Simulation summary

Within PET-MAD, on structures that it relaxed and DFT didn't, a (110) slab of Ti3Mg5Li2O5N3F2 (space group P4/mmm, No. 123) (remark: on (110), next to O and Ti) is found to have a dissociative adsorption barrier of gas-phase H2 (MLIP, on MLIP-relaxed structures) of 0.80 eV, a transition-state energy for H2 dissociation (MLIP energies and geometries) of 0.80 eV and a MLIP energy of adjacent coadsorbed H2 fragments (MLIP-relaxed structures) of 0.79 eV.
Within PET-MAD, on structures that it relaxed and DFT didn't, a (0001) slab of Nb3CaO6 (space group P6_322, No. 182) (remark: on (0001), next to Ca and O) is found to have a dissociative adsorption barrier of gas-phase H2 (MLIP, on MLIP-relaxed structures) of 0.30 eV, an energy barrier for H2(ads) dissociation from a machine learning force field (MLFF), with structures optimised by the same model of 0.59 eV, a transition-state energy for H2 dissociation (MLIP energies and geometries) of 0.30 eV and a MLIP energy of adjacent coadsorbed H2 fragments (MLIP-relaxed structures) of 0.26 eV.
Within PET-MAD, on structures that it relaxed and DFT didn't, a (110) slab of Ga17As15 (space group I-43m, No. 217) (remark: on the Ga5As3 side of (110), next to Ga) is found to have a dissociative adsorption barrier of gas-phase H2 (MLIP, on MLIP-relaxed structures) of 0.49 eV, an energy barrier for H2(ads) dissociation from a machine learning force field (MLFF), with structures optimised by the same model of 0.65 eV, a transition-state energy for H2 dissociation (MLIP energies and geometries) of 0.49 eV and a MLIP energy of adjacent coadsorbed H2 fragments (MLIP-relaxed structures) of -0.33 eV.
The (010) surface of Sc5As4Se (space group Immm) was studied in PET-MAD, on structures that it relaxed and DFT didn't (remark: on (010), next to As and Sc), where its dissociative adsorption barrier of gas-phase H2 (MLIP, on MLIP-relaxed structures) equals 1.17 eV, its energy barrier for H2(ads) dissociation from a machine learning force field (MLFF), with structures optimised by the same model equals 1.38 eV, its transition-state energy for H2 dissociation (MLIP energies and geometries) equals 1.17 eV and its MLIP energy of adjacent coadsorbed H2 fragments (MLIP-relaxed structures) equals 1.16 eV.
Within PET-MAD, on structures that it relaxed and DFT didn't, a (011) slab of Co4Ge3As (space group Pm, No. 6) (remark: on the GeAs side of (011), with the saddle 0.17 eV below the gas) is found to have a dissociative adsorption barrier of gas-phase H2 (MLIP, on MLIP-relaxed structures) of 0.00 eV.
Within PET-MAD, on structures that it relaxed and DFT didn't, the (001) surface of PrCo2Ge2 (space group I4/mmm) (remark: on the Pr side of (001), next to Ge and Pr) is found to have a dissociative adsorption barrier of gas-phase H2 (MLIP, on MLIP-relaxed structures) of 0.19 eV, an energy barrier for H2(ads) dissociation from a machine learning force field (MLFF), with structures optimised by the same model of 0.28 eV and a transition-state energy for H2 dissociation (MLIP energies and geometries) of 0.19 eV.
A (0001) slab of ScPbO2 (space group R-3m, No. 166) was studied in PET-MAD, on structures that it relaxed and DFT didn't (remark: on (0001), next to Pb), where its dissociative adsorption barrier of gas-phase H2 (MLIP, on MLIP-relaxed structures) equals 1.86 eV, its transition-state energy for H2 dissociation (MLIP energies and geometries) equals 1.86 eV and its MLIP energy of adjacent coadsorbed H2 fragments (MLIP-relaxed structures) equals 0.87 eV.
A (01-12) slab of Mo6AsTe6Br (space group R-3, No. 148) was studied in PET-MAD, on structures that it relaxed and DFT didn't (remark: on (01−12), with the saddle 0.17 eV below the gas), where its dissociative adsorption barrier of gas-phase H2 (MLIP, on MLIP-relaxed structures) equals 0.00 eV.
Within PET-MAD, on structures that it relaxed and DFT didn't, a (111) slab of VSc7O12 (space group C2/c, No. 15) (remark: on (111), next to Sc and V) is found to have a dissociative adsorption barrier of gas-phase H2 (MLIP, on MLIP-relaxed structures) of 1.47 eV, an energy barrier for H2(ads) dissociation from a machine learning force field (MLFF), with structures optimised by the same model of 1.63 eV, a transition-state energy for H2 dissociation (MLIP energies and geometries) of 1.47 eV and a MLIP energy of adjacent coadsorbed H2 fragments (MLIP-relaxed structures) of 1.22 eV.
A (131) slab of NiYGe2 (space group Cmcm, No. 63) was studied in PET-MAD, on structures that it relaxed and DFT didn't (remark: on (131), with the saddle 0.26 eV below the gas), where its dissociative adsorption barrier of gas-phase H2 (MLIP, on MLIP-relaxed structures) equals 0.00 eV.
A (010) slab of PtZn34HgTe36 (space group Pmm2, No. 25) was studied in PET-MAD, on structures that it relaxed and DFT didn't (remark: on the HgZnPtTe3 side of (010), next to Pt), where its dissociative adsorption barrier of gas-phase H2 (MLIP, on MLIP-relaxed structures) equals 0.96 eV, its energy barrier for H2(ads) dissociation from a machine learning force field (MLFF), with structures optimised by the same model equals 1.01 eV, its transition-state energy for H2 dissociation (MLIP energies and geometries) equals 0.96 eV and its MLIP energy of adjacent coadsorbed H2 fragments (MLIP-relaxed structures) equals 0.52 eV.
A (001) slab of Cu10Ag12Li12Se3I32 (space group P2, No. 3) was studied in PET-MAD, on structures that it relaxed and DFT didn't (remark: on the second side of (001), next to Ag and I), where its dissociative adsorption barrier of gas-phase H2 (MLIP, on MLIP-relaxed structures) equals 1.71 eV, its transition-state energy for H2 dissociation (MLIP energies and geometries) equals 1.71 eV and its MLIP energy of adjacent coadsorbed H2 fragments (MLIP-relaxed structures) equals 1.49 eV.
A (010) slab of GaHfGe (space group Cmcm, No. 63) was studied in PET-MAD, on structures that it relaxed and DFT didn't (remark: on (010), next to Hf), where its dissociative adsorption barrier of gas-phase H2 (MLIP, on MLIP-relaxed structures) equals 0.38 eV, its energy barrier for H2(ads) dissociation from a machine learning force field (MLFF), with structures optimised by the same model equals 0.65 eV and its transition-state energy for H2 dissociation (MLIP energies and geometries) equals 0.38 eV.
A (111) slab of ZnRhSb (space group F-43m, No. 216) was studied in PET-MAD, on structures that it relaxed and DFT didn't (remark: on the Zn side of (111), nearest to Rh), where its dissociative adsorption barrier of gas-phase H2 (MLIP, on MLIP-relaxed structures) equals 0.26 eV and its transition-state energy for H2 dissociation (MLIP energies and geometries) equals 0.26 eV.
Within PET-MAD, on structures that it relaxed and DFT didn't, a (001) slab of Nb4TiS4 (space group C2/m, No. 12) (remark: on (001), next to Ti) is found to have a dissociative adsorption barrier of gas-phase H2 (MLIP, on MLIP-relaxed structures) of 0.21 eV, an energy barrier for H2(ads) dissociation from a machine learning force field (MLFF), with structures optimised by the same model of 0.37 eV, a transition-state energy for H2 dissociation (MLIP energies and geometries) of 0.21 eV and a MLIP energy of adjacent coadsorbed H2 fragments (MLIP-relaxed structures) of -0.10 eV.
A (001) slab of Cu4Ni3CoV4 (space group P2/m, No. 10) was studied in PET-MAD, on structures that it relaxed and DFT didn't (remark: on (001), next to Cu), where its dissociative adsorption barrier of gas-phase H2 (MLIP, on MLIP-relaxed structures) equals 0.38 eV, its transition-state energy for H2 dissociation (MLIP energies and geometries) equals 0.38 eV and its MLIP energy of adjacent coadsorbed H2 fragments (MLIP-relaxed structures) equals -0.24 eV.
Within PET-MAD, on structures that it relaxed and DFT didn't, the (001) surface of FeB (space group Pccn) (remark: on (001), with the saddle 0.31 eV below the gas) is found to have a dissociative adsorption barrier of gas-phase H2 (MLIP, on MLIP-relaxed structures) of 0.00 eV.
A (100) slab of Ga2Co (space group P4/mmm, No. 123) was studied in PET-MAD, on structures that it relaxed and DFT didn't (remark: on (100), with the saddle 0.09 eV below the gas), where its dissociative adsorption barrier of gas-phase H2 (MLIP, on MLIP-relaxed structures) equals 0.00 eV.